| Formula | Space group | Case | Theory | Remark | Result |
|---|---|---|---|---|---|
| AgH8Li3N4 | I-4 | - | PET-OMAD-S (machine-learned potential) | - | volume 8.4 Å³ per atom |
| S8TaVW2 | Pmm2 | in the TaNbW2S8 lattice | PBE+D3(BJ) | - | density of states within about 0.4 eV of the Fermi level 0.283 states/eV per atom; spin polarisation near the Fermi level -16.52 %; largest spin moment on one atom 0.907 μB |
| ordered ZnTe0.25Se0.75 | P-43m | - | LDA | - | hole mass (harmonic mean over directions) 0.157 m_e |
| AlFe3GeMo3 | Pm | - | PBEsol | - | density of states within about 0.2 eV of the Fermi level 0.827 states/eV per atom; spin polarisation near the Fermi level -4.14 %; largest spin moment on one atom 2.157 μB |
| AlBiO6Sr2 | Fm-3m | - | PBEsol | - | density 6.711 g/cm³; mean distance to the nearest neighbour 2.101 Å; lattice constant a 7.947 Å; mean distance from the Al site to its 6 nearest neighbours 1.903 Å |
| MgO5SiSn | Amm2 | +1.6% [001] uniaxial strain | PBE | - | energy relative to the unstrained cell 1.720 meV/atom; uniaxial stress, positive in tension 2.971 GPa |
| AgCoNi2 | P6/mmm | in the CoAgCu2 lattice | PBE | - | mean distance to the nearest neighbour 2.485 Å; mean distance from the Ni site to its first shell of neighbours 2.688 Å |
| sinoite (disilicon dinitride oxide) | - | - | mBJ | - | hole mass (harmonic mean over directions) 2.774 m_e |
| Mg2PBr | P3m1 | - | GW (G0W0@PBE) | - | calculated smallest direct gap 2.860 eV |
| AlInN4Sc2 | P3m1 | - | PBE | - | elastic constant C13 107.7 GPa; elastic constant C33 193.4 GPa; elastic constant C44 57.48 GPa |
| C2N2NbV3 | Pmm2 | - | PBEsol | - | density of states within about 0.2 eV of the Fermi level 0.724 states/eV per atom |
| CrAsS4 | - | sheet, +0.75% biaxial strain in its plane | MACE-MPA-0 (machine-learned potential) | not the ground state | energy relative to the unstrained cell 0.828 meV/atom; mean in-plane stress, positive in tension 0.506 N/m |
| CN3Ti4 | R-3m | -4.5% biaxial (0001) strain at constant perpendicular cell length | PBE | - | density of states within about 0.2 eV of the Fermi level 0.330 states/eV per atom; energy relative to the unstrained cell 90.92 meV/atom; mean in-plane stress, positive in tension -36.50 GPa |
| Al2As5Ga4Sb | Pm | - | RPBE+D3 | - | calculated smallest direct gap 0.316 eV |
| mercury(II) sulfate (HgSO4) | F-43m | - | r2SCAN | doubtful | hole mass (harmonic mean over directions) 6.948 m_e |
| Bi7Pt4Sb | R3 | - | PET-MAD-S 1.6 (machine-learned potential) | without LO-TO splitting | top optical phonon 152 cm⁻¹ |
| LuInTa2O8 | P2 | +3% biaxial strain in the (001) plane, other dimensions held | PBEsol | - | mean electron mass 2.09 electron masses |
| CdSe2Sn | P-6m2 | - | r2SCAN+rVV10 | - | lattice constant a 4.201 Å; lattice constant c 17.75 Å; density 4.763 g/cm³; mean distance to the nearest neighbour 2.662 Å |
| InGaO3 | R3m | - | PBE | - | density 6.229 g/cm³; mean distance to the nearest neighbour 1.955 Å; lattice constant a 5.476 Å; lattice constant c 7.162 Å; mean distance from the Ga site to its 6 nearest neighbours 1.994 Å |
| LaMg2O6Ta | R-3 | - | HSE06@PBE | - | calculated smallest direct gap 6.132 eV |
| AuH4Na3O4 | Cm | - | HSE06@PBE | - | calculated band gap 1.35 eV |
| tungsten(IV) selenide (WSe2) | - | 2D slab | PBE0@PBE | - | electron affinity 2.97 eV |
| O4TiV | I-4m2 | I-4m2 before relaxation | PBE | - | density of states within about 0.2 eV of the Fermi level 0.549 states/eV per atom; spin polarisation near the Fermi level 95.44 %; largest spin moment on one atom 0.977 μB |
| LiBiGe2O6 | P4/mmm | - | PBE | doubtful | hole mass (harmonic mean over directions) 1.421 m_e |